{"formula": "MgY4Ga3", "sg": "P4/mmm", "xc": "DFT-r2SCAN", "density of states N(E) averaged over approximately EF ± 0.2 eV [states/eV per atom]": 0.536}
{"formula": "AuCd-type PtMo", "xc": "r2SCAN+rVV10", "density of states N(E) averaged over approximately EF ± 0.2 eV [states/eV per atom]": 0.660, "avg. Fermi velocity vF [10⁵ m/s]": 3.991}